First-principles data

We ran DFT (LDA) on P at the Si position (P_Si) (site 6 of 9) in C1 Si9 Sn2 (P3m1) (1 out of 27) and found that its electronic DOS in a window of about ±0.4 eV centered on the Fermi energy is 0.221 states/eV per atom. We ran DFT-r2SCAN on a 2D form of Cl4 Ga1 O1 Ta1 (C2) (1-layer) and found that its conduction-band effective mass is 0.79 mₑ. We ran DFT-r2SCAN on a Hf1 Pd1 Si1(101̄0) slab (P6̄2m) (18.9 Å slab) and found that its electronic DOS in a window of about ±0.2 eV centered on the Fermi energy is 0.316 states/eV per atom. When Sc3RhCo2Ge3 (Amm2) is calculated with DFT-r2SCAN, the ΔH_f is -0.79 eV per atom. We ran DFT-HSE06 on MgHg4STe4 (I-4m2) and found that its computed minimum direct band gap is 0.500 eV. When a neutral Mg vacancy in MgPd4Zn3 (P4/mmm) (32-atom cell) is calculated with HSE12s, the electronic DOS in a window of about ±0.4 eV centered on the Fermi energy is 0.189 states/eV per atom. We ran DFT-HSE06 on Al2 Ga1 N5 Sc2 (R3̄m) and found that its computed largest energy gap near the Fermi level is 2.361 eV and its computed HOMO-LUMO energy gap ΔE_HL is 2.361 eV. We ran DFT (LDA) on As at the Se position (As_Se) (site 2 of 4) in Sb1 Se2 Tl1 (P1) (1 out of 24) (remark: doubtful: the moment doesn't fit the electron count, so bands are partly filled on this k-mesh) and found that its net spin magnetic moment per cell is 0.866 μ_B and its maximum local spin moment is 0.406 μ_B. We ran SCAN+rVV10 on Ge substituting for B (site 1 of 6) in B8N3P4As (Pmm2) (1 in 32) (remark: doubtful) and found that its computed largest energy gap near the Fermi level is 0.325 eV. When Ga1 Ni1 Pd1 Ti1 (F4̄3m) is calculated with DFT-HSE06, the electronic DOS in a window of about ±0.2 eV centered on the Fermi energy is 0.576 states/eV per atom and the mean magnitude of the group velocity on the Fermi surface is 4.251 10⁵ m/s. We ran DFT-PBEsol on TiRuAl5 (P4/mmm) and found that its electronic DOS in a window of about ±0.4 eV centered on the Fermi energy is 0.436 states/eV per atom. We ran DFT-r2SCAN on a neutral Ba vacancy (site 1 of 2) in NaBa3Ta2O9 (P-3m1) (30-atom cell) (remark: doubtful: a reported test of magnetic order or of stability may not show what is said of it) and found that its electronic DOS in a window of about ±0.4 eV centered on the Fermi energy is 0.575 states/eV per atom.